TaSe2 contact to phosphorene monolayer
functional: r2SCAN+rVV10
unrelaxed separation energy per unit area: 0.307 J/m2
interlayer distance: 3.41 Å
contact work function: 5.60 eV
vacuum-level shift ΔE_vac upon sheet adsorption: -0.357 eV

P63/mmc Zn(0001) on Pnnm FeSe2(010), fit 2
functional: r2SCAN+rVV10
smallest cross-interface atomic separation: 2.49 Å
interface dipole Δ: -0.607 eV